Simulation summary

Al2Se6Zn3 (No. 146); HSE06 hybrid DFT; calculated Eg (direct): 2.80 eV; theoretical density: 4.50 g/cc; signed distance to the hull of all other phases (positive above): 21 meV atom⁻¹
Ba4Nb3O10 (No. 139); r2SCAN with the coupling to phonons; Sommerfeld coefficient γ (r2SCAN, SOC-corrected where applicable): 12.31 mJ/(mol K²)
Y2GeP (C2/m); HSE06 hybrid DFT; calculated energy gap: 0.00 eV
germanium(II) selenide(010) slab (No. 63); r2SCAN+rVV10; surface formation energy: 0.15 J m-2
La3O2Pb (No. 139); r2SCAN, from the optical spectrum; ħω_p (Drude): 3.08 eV
CrN2Ti (No. 166); Meep, on r2SCAN; image contrast of the mask's dense lines: 97.9 %; mask-induced best-focus difference between two pitches: 5.6 nm
AlB6BiO18Sr6 (No. 148); r2SCAN meta-GGA; E_form: -2.93 eV per atom
Ti3MoNi (R3m); r2SCAN meta-GGA; theoretical density: 6.61 g/cc; signed distance to the hull of all other phases (positive above): 74 meV atom⁻¹; atomisation energy per atom: 5.02 eV per atom; DOS at EF: 0.84 per eV per atom
Ba3CrS5 (No. 193); r2SCAN meta-GGA; lowest plasma energy Ep over electric-field directions: 0.02 eV; plasma frequency anisotropy ωp,mid/ωp,max along the principal axes: 0.01; solar absorptance of a flat surface: 71 %; visible light transmittance of a film 10 nm thick: 77 %; −ε′/ε″ (633 nm): 0.00; reflectance at 633 nm: 17 %
CaGaPd (No. 62), spin-orbit: if heavy; r2SCAN meta-GGA; r2SCAN electron-phonon resistivity at room temperature in the lowest-resistivity direction, including any SOC correction: 22.28 μΩ·cm; r2SCAN electrical resistivity anisotropy ratio (max/min, including any SOC correction): 1.76; phonon-limited resistivity at 77 K from the Ziman formula (r2SCAN, including any spin-orbit correction): 5.96 μΩ·cm; temperature coefficient of the phonon-limited resistivity at room temperature (r2SCAN, with any spin-orbit correction): 0.348 % per K; r2SCAN Drude scattering time τ of electrons at room temperature, including any SOC correction: 9.4 fs; unscreened plasma frequency ωp from the r²SCAN functional: 4.14 eV
Te3ThTl2 (No. 12); r2SCAN's bands fitted to HSE06's (with spin-orbit coupling); HSE06+SOC band gap of the bands used: 1.60 eV
magnesium hafnate (No. 161); Boltzmann equation in r2SCAN; Wigner coherence term as a fraction of the total lattice thermal conductivity at 600 K (r2SCAN, Boltzmann transport): 8.87 %; ratio of largest to smallest principal lattice thermal conductivity at 600 K from the phonon Boltzmann equation at the r²SCAN level: 1.16; lattice contribution to the thermal conductivity along the least conducting axis at 600 K, calculated by solving the BTE with the r²SCAN functional: 5.16 W/mK; average phonon broadening relative to mode frequency at 600 K from the BTE with the r2SCAN functional: 3.22 %; average lattice thermal conductivity at 600 K (r2SCAN): 5.43 W/mK
CHf3Sb (No. 221); r2SCAN meta-GGA; E_form: -0.39 eV per atom
hexagonal GaO3Y (No. 185); AMSET without the carriers' screening of phonons (r2SCAN's bands fitted to HSE06's, with spin-orbit coupling); Fröhlich scattering fraction for electrons in the impurity-free crystal at 900 K: 99 %; n-type power factor anisotropy at 900 K (AMSET, best-axis peak over worst-axis value at the same doping): 1.1; peak n-type thermoelectric power factor S²σ at 900 K along the most favorable axis, from AMSET: 2.6 μW/(cm K²); σ (AMSET, ne = 10¹⁹ cm⁻³, T = 900 K): 16 S/cm; AMSET-calculated mobility at 900 K for an electron concentration of 10¹⁹ cm⁻³: 10 cm²/Vs
In3Te (No. 74); r2SCAN+rVV10; E_form: -0.17 eV per atom
silicon monotelluride (No. 36); r2SCAN meta-GGA; λ (r2SCAN, electron doping of 0.05 e/atom): 1.98; logarithmic moment ω_log of the r2SCAN Eliashberg spectral function at a doping level of 0.05 e⁻/atom: 4.3 meV; r2SCAN superconducting transition temperature from anisotropic theory with 0.05 added electrons per atom: 8.5 K; SC transition temperature (r2SCAN, electron-doped, 0.05 e⁻/atom): 8.3 K